First-principles data

GaBP2 (P3m1), +2% (0001) biaxial strain by MACE-MPA-0+D3(BJ) (machine-learned potential) -> V/N 15.6 Å3/atom
InGaP2 (P3m1), uniaxially strained by +2.4% along [0001] by HSE06@PBE -> computed minimum direct band gap 1.306 eV [lab value: unstrained Ga0.5In0.5P (alloy, F-43m): band gap 1.98 eV]